Calculated properties

Formula & Space group & System & Functional & Result \\
\hline
Co$_2$Ga$_2$Sn & P$\bar{3}$m1, no. 164 & (10$\bar{1}$0) surface, terminated by half a layer of Sn over CoGa & r²SCAN & perpendicular relaxation of the outermost tin atoms away from the slab's central plane 0.10 Å \\
YSc5N6 & C2/m & (131) surface, ending in YSc5N6 over YSc5N6 & r²SCAN & perpendicular relaxation of the outermost nitrogen atoms away from the slab's central plane -0.07 Å; perpendicular relaxation of the outermost scandium atoms away from the slab's central plane -0.10 Å; perpendicular relaxation of the outermost yttrium atoms away from the slab's central plane 0.11 Å \\
Ti3P-type La$_3$Ge & P4$_2$/n, no. 86 & (100) surface, terminated by La over Ge & r²SCAN & perpendicular relaxation of the outermost lanthanum atoms away from the slab's central plane -0.13 Å \\
LaMg3Rh & P21/m & (10-1) surface, ending in La over 2 Mg & r²SCAN & perpendicular relaxation of the outermost lanthanum atoms away from the slab's central plane -0.11 Å \\
SrFeCoGe2 & I-4m2 & (001) surface, ending in half a plane of Sr over Ge & r²SCAN & perpendicular relaxation of the outermost strontium atoms away from the slab's central plane -0.23 Å \\
LaNiGe$_2$ & Cmcm, no. 63 & (001) surface, terminated by LaNiGe$_2$ over LaNiGe$_2$ & r²SCAN & perpendicular relaxation of the outermost lanthanum atoms away from the slab's central plane -0.02 Å; perpendicular relaxation of the outermost nickel atoms away from the slab's central plane -0.13 Å \\
Ba$_2$TiS$_4$ & P2$_1$/m, no. 11 & (10$\bar{1}$) surface, terminated by Ba over S & r2SCAN+rVV10 & perpendicular relaxation of the outermost barium atoms away from the slab's central plane -0.15 Å \\
LaAlSi$_2$ & P$\bar{3}$m1, no. 164 & (0001) surface, terminated by Al over Si & r²SCAN & perpendicular relaxation of the outermost aluminum atoms away from the slab's central plane -0.19 Å \\
BaCuO2 & Cmcm & (001) surface, ending in BaCuO2 over BaCuO2, pattern: 2 of 2 that end so & r²SCAN & perpendicular relaxation of the outermost copper atoms away from the slab's central plane -0.12 Å; perpendicular relaxation of the outermost oxygen atoms away from the slab's central plane -0.09 Å; perpendicular relaxation of the outermost barium atoms away from the slab's central plane 0.00 Å \\
A-type Y$_2$O$_3$ & P$\bar{3}$m1, no. 164 & (10$\bar{1}$1) surface, terminated by half a layer of O over Y & r²SCAN & perpendicular relaxation of the outermost oxygen atoms away from the slab's central plane -0.55 Å \\
Zr$_4$C$_3$O & Cmmm, no. 65 & (201) surface, terminated by Zr$_4$C$_3$O over Zr$_4$C$_3$O & r²SCAN & perpendicular relaxation of the outermost zirconium atoms away from the slab's central plane -0.11 Å; perpendicular relaxation of the outermost oxygen atoms away from the slab's central plane -0.08 Å; perpendicular relaxation of the outermost carbon atoms away from the slab's central plane 0.00 Å \\
Au$_2$Al & Pnma, no. 62 & (210) surface, terminated by Au$_4$Al$_2$ over Au$_2$Al & r²SCAN & perpendicular relaxation of the outermost aluminum atoms away from the slab's central plane -0.01 Å \\